{"compound": "ferroelectric Pca2_1 Hf₀.₅Zr₀.₅O₂(111) film sandwiched between Ru(0001) electrodes under short-circuit conditions", "system": "thickness 6 cation planes, ordered alloy, hcp Ru electrodes strained onto the film, abrupt single-domain, P with respect to cubic fluorite, top interface with its first electrode layer replaced by Mo, P directed toward the top", "method": "r2SCAN+rVV10", "remark": "not checked against measurements", "shift of the electron Schottky barrier at the upper interface relative to the unmodified interface [eV]": -0.74}
{"compound": "a shorted capacitor of wurtzite Al0.67Sc0.33N (0001) between Pt(111) electrodes", "system": "8 cation planes thick, ordered alloy with zigzag chains of the rarer cation, fcc Pt strained to fit the film, abrupt single-domain model, with Nb in place of the metal of the electrode's first plane at its top interface, polarized toward the top interface", "method": "LDA on r2SCAN+rVV10 geometries", "remark": "not checked against measurements; an electrode reconstructed", "shift of the electron Schottky barrier at the upper interface relative to the unmodified interface [eV]": -0.50}
{"compound": "a shorted capacitor of polar (Pca21) Hf0.5Zr0.5O2 (001) between Mo(110) electrodes", "system": "8 cation planes thick, ordered alloy, bcc Mo strained to fit the film, abrupt single-domain model, polarization counted from cubic fluorite, with Nb in place of the metal of the electrode's first plane at its top interface, polarized toward the top interface", "method": "RPBE on r2SCAN+rVV10 geometries", "remark": "not checked against measurements", "shift of the electron Schottky barrier at the upper interface relative to the unmodified interface [eV]": -0.27}